cubic CO₂ (space group No. 225) by SevenNet-l3i5 (machine-learned potential) => energy relative to the P41212 phase 2866 meV/atom
hexagonal SiO₂ (space group No. 180) by DFT-PBEsol => energy relative to the P41212 phase 6.93 meV/atom